Computed values

rSCAN predicts that Ga at the Sn position (Ga_Sn) in ordered Sn₀.₂₅Si₀.₇₅C (P3m1, no. 156) (+1.5% biaxial strain in the (0001) plane (indexed on the ordered cell), 1 in 4) (remark: doubtful: it includes the strain energy of another functional's geometry) has a substitution energy of -0.64 eV.
rVV10 predicts that Sb substituting for Ge in SnGe (P-3m1) (1 in 18) (remark: doubtful: it includes the strain energy of another functional's geometry) has a substitution energy of 0.17 eV.
LAK gives Cu substituting for Pd in PdAu (P4/nmm) (1 in 16) (remark: doubtful: it includes the strain energy of another functional's geometry) a substitution energy of -0.17 eV.
r2SCAN+D3(BJ) gives Sc at the Mo position (Sc_Mo) (next to 6 S) in MoSSe (P6̄m2, no. 187) (on 1 of 8 sublattice sites) a substitution energy of -0.10 eV.
DFT-LDA predicts that Sn substituting for Ta in Ta2O5 (Cmmm) (1 in 8) (remark: doubtful) has a substitution energy of 6.29 eV.
DFT-LDA gives Hg substituting for Al in ScAlN2 (R-3m) (1 in 8) (remark: doubtful: it includes the strain energy of another functional's geometry) a substitution energy of 7.57 eV.
DFT (PBEsol) gives Li substituting for Cu in YCu2Er (Fm-3m) (1 in 16) (remark: doubtful) a substitution energy of 0.61 eV.
SevenNet-0 (machine-learned potential) gives Ag substituting for Cd (site 2 of 3) in BaCd11 (I41/amd) (1 in 22) a substitution energy of 0.03 eV.
DFT (PBE) gives Zn substituting for Cu in CuHf2Sb3 (P-4m2) (1 in 4) a substitution energy of -0.24 eV.
DFT-LDA predicts that Sb at the As position (Sb_As) (site 4 of 4) in ordered In₀.₇₅Ga₀.₂₅As (R3m, no. 160) (on 1 of 16 sublattice sites) (remark: doubtful: it includes the strain energy of another functional's geometry) has a substitution energy of 0.54 eV.
DFT (r2SCAN) gives Cd substituting for Cu in MgCuP (Pnma) (1 in 8) a substitution energy of 2.04 eV.
DFT (PBEsol) predicts that substitutional As (As_Sn) in alpha-Sn (Fd3̄m, no. 227) (on 1 of 32 sublattice sites) (remark: doubtful) has a substitution energy of 0.33 eV.
MACE-MPA-0 (machine-learned potential) gives Se substituting for As in CuAu-I ordered InGaAs2 (P-4m2) (1 in 16) a substitution energy of -0.18 eV.
DFT (r2SCAN) gives substitutional Sb (Sb_Te) in trigonal Te (P3₁21, no. 152) (on 1 of 27 sublattice sites) (remark: doubtful: it includes the strain energy of another functional's geometry) a substitution energy of 0.06 eV.
DFT (PBEsol) gives Ge at the Ga position (Ge_Ga) in CdZnGa₄O₈ (F4̄3m, no. 216) (on 1 of 8 sublattice sites) a substitution energy of 1.66 eV.
PET-OMat-S (machine-learned potential) gives Fe at the Ga position (Fe_Ga) (site 3 of 3) in Ga₅AlAs₃Sb₃ (R3, no. 146) (on 1 of 10 sublattice sites) a substitution energy of 1.72 eV.